Simulation summary

Q: What does r2SCAN+rVV10 give for Rb<sub>5</sub>CuP<sub>2</sub> in P6<sub>3</sub>/mmc, no. 194?
A: The nearest-neighbour Cu–P distance is 2.21 angstrom, the nearest-neighbour Rb–P distance is 3.36 angstrom and the nearest-neighbour Rb–Cu distance is 3.38 angstrom.

Q: What does DFT-r2SCAN give for Y8Pd2Au in C2/m?
A: The C<sub>46</sub> is 1.1 GPa.

Q: What does DFT-r2SCAN give for CoRh<sub>5</sub>Ga<sub>4</sub> in P4/mmm, no. 123?
A: The maximum local spin magnetic moment μ<sub>spin</sub> within a sphere is 2.29 μ_B.

Q: What does r2SCAN+rVV10 give for C<sub>28</sub>H<sub>28</sub>MnN<sub>6</sub>O<sub>12</sub> in P-1, no. 2?
A: The nearest-neighbour Mn–O distance is 2.15 angstrom.

Task: estimate the r2SCAN+rVV10 result for AgPdBr<sub>3</sub> in P-1, no. 2.
Answer: volume 26.3 A^3/atom

Q: What does r2SCAN+rVV10 give for CoVSe<sub>4</sub> in Pmn2<sub>1</sub>, no. 31?
A: The mean Bader effective charge Q<sub>B</sub> of Co is 0.47 e, the mean Bader effective charge Q<sub>B</sub> of V is 1.40 e and the mean Bader effective charge Q<sub>B</sub> of Se is -0.47 e.

Q: What does DFT-r2SCAN give for Ca<sub>5</sub>Ga<sub>2</sub>Sb in I4/mcm, no. 140?
A: The slope of ln(magnetic moment) vs. ln(volume) is -0.14 and the bulk modulus is 34.6 GPa.

Task: estimate the DFT-r2SCAN result for Gd<sub>3</sub>GaO in Pm-3m, no. 221.
Answer: mean Bader atomic volume of gadolinium 20.4 Å3, mean Bader atomic volume of gallium 34.8 Å3 and mean Bader atomic volume of oxygen 11.5 Å3